DFT results

Q: What does r2SCAN give for 4H-SiC (-3.6% biaxial strain parallel to (0001), zero out-of-plane strain)?
A: The mean nearest-neighbour (NN) spacing is 1.831 Å, the min. C–1NN distance is 1.830 Å and the longest C–X distance (X = first-shell neighbor) is 1.872 Å.